Computed values

Compound  Symmetry  Case  Functional  Remark  Result
tetragonal strontium titanium oxide  -  Mg_Ti-V_O complex, charge +1, spin 1/2, on the O site with 4 Sr and 2 Ti at a mean 2.49 Å, about C1 symmetry, nucleus: Ti with 5 O at 1.76 to 1.95 Å, 1.94 Å from the atom with the most spin  PBEsol on HSE06 geometries  this charge is never the stable one; some of the distortion may be the host's own  ⁴⁷Ti isotropic hyperfine coupling constant 3.86 MHz; dipolar hyperfine constant T for ⁴⁷Ti (A∥ = a_iso + 2T) 0.08 MHz; C_Q(⁴⁷Ti) 41.6 MHz; net spin within the atom's Voronoi cell -0.027 electrons
4H-carborundum  -  N_C-Ti_Si complex, 4H polytype, charge 0, spin 1/2, on the hexagonal site of C and the quasi-cubic site of Si, about Cs symmetry, nucleus: Ti with 3 C at 2.01 to 2.13 Å and 1 N at 2.11 Å, part of the defect and with the most spin  PBEsol on HSE06 geometries  transition-metal guests' couplings missed their lab check; much of the isotropic part may be the PAW potential's error; the orbital term is left out, and may be large  ⁴⁷Ti isotropic hyperfine coupling constant 21.2 MHz
bixbyite indium sesquioxide  -  N_O-Ti_In complex, charge +3, spin 1/2, on the In site with 6 O at a mean 2.19 Å, about C1 symmetry, nucleus: Ti with 5 O at 1.94 to 2.00 Å and 1 N at 1.97 Å, part of the defect, 1.97 Å from the atom with the most spin  HSE06  transition-metal guests' couplings missed their lab check  ⁴⁷Ti isotropic hyperfine coupling constant 3.46 MHz; dipolar hyperfine constant T for ⁴⁷Ti (A∥ = a_iso + 2T) 0.36 MHz
rutile TiO2  P42/mnm  vacancy of O, charge 0, spin 1, about C1 symmetry, nucleus: Ti with 6 O at 1.98 to 2.05 Å, 7.52 Å from the atom with the most spin  HSE06  hardly checked against measurements for such a metal; much of the isotropic part may be the PAW potential's error; the orbital term is left out, and may be large  ⁴⁷Ti isotropic hyperfine coupling constant 14.6 MHz
zircon-type hafnium orthosilicate  -  N_O-Ti_Hf complex, charge 0, spin 1/2, about Cs symmetry, nucleus: Ti with 7 O at 2.01 to 2.27 Å and 1 N at 2.06 Å, part of the defect, 2.06 Å from the atom with the most spin  r2SCAN on HSE06 geometries  transition-metal guests' couplings missed their lab check; in a test radical the isotropic part was over 25% off the all-electron value  ⁴⁷Ti isotropic hyperfine coupling constant 6.87 MHz; dipolar hyperfine constant T for ⁴⁷Ti (A∥ = a_iso + 2T) -0.38 MHz